r2SCAN gives O2 Zr3 (R-3c) a V/N of 14 Å³ per atom.
r2SCAN gives defect chalcopyrite ZnGa2Se4 (at 600 kelvin) a phonon frequency below which 50% of the heat is carried for a grain size of 100 nm of 48 cm⁻¹ and a phonon frequency below which 90% of the heat is carried for a grain size of 100 nm of 86 cm⁻¹.
r2SCAN+SOC predicts that hole carriers in S8 Sn2 Zr3 (C2/m) (remark: The undoped crystal's own electrons and holes change the coefficient by 10 μV/K or more up to 10¹⁸ per cm³ at 600 K and up to 10¹⁹ at 900 K, and the second set's often at heavier doping and lower temperature too. Those values hang on the gap, and on giving electrons and holes the same relaxation time. r2SCAN usually makes a gap too narrow. HSE06 gives these bands a gap of 1.03 eV) has a maximum power factor divided by relaxation time at 300 K with a Seebeck coefficient magnitude of at least 100 μV/K of 7.8 ×10¹⁰ W/(m K² s).
r2SCAN+SOC gives holes in Y2MgSe4 (Fd-3m) a Seebeck coefficient at 900 K and a carrier concentration of 1e+18 cm⁻³ of 684 μV K⁻¹, a Seebeck coefficient at 900 K and a carrier concentration of 1e+19 cm⁻³ of 486 μV K⁻¹, a Seebeck coefficient at 900 K and a carrier concentration of 1e+20 cm⁻³ of 291 μV K⁻¹ and a Seebeck coefficient at 900 K and a carrier concentration of 1e+21 cm⁻³ of 118 μV K⁻¹.
r2SCAN gives β-SbO2 (at 300 kelvin) a lattice contribution to the thermal conductivity parallel to a of 11 W/mK, a b-axis lattice thermal conductivity of 9.1 W/mK and a κ_lat (c axis) of 12 W/mK.
r2SCAN gives Pt2In2O7 (Fd-3m) (at 300 K) a lattice heat conductivity of 16 W/mK, a phonon thermal conductivity of the isotopically pure crystal of 16 W/mK, a κph with boundary scattering for 100 nm grains of 6.9 W/mK, a lattice thermal diffusivity αL of 5.9 mm²/s, a volumetric heat capacity at constant volume of 2.69 MJ/(m³ K) and a heat-capacity-weighted anharmonic phonon linewidth as a percentage of frequency of 1.2.
r2SCAN gives Nd3MnGaS7 (P63) a shortest Ga–S bond length of 2.24 Å, a shortest Mn–S bond length of 2.53 Å and a shortest Nd–S bond length of 2.84 Å.
r2SCAN gives F6 K2 Na1 Ru1 (P21/c) a vibrational Helmholtz free energy at 50 K of 43 meV/atom, a vibrational Helmholtz free energy at 100 K of 39 meV/atom, a vibrational Helmholtz free energy at 200 K of 23 meV/atom, a vibrational Helmholtz free energy at 298 K of -3 meV/atom, a vibrational Helmholtz free energy at 600 K of -123 meV/atom and a vibrational Helmholtz free energy at 1000 K of -341 meV/atom.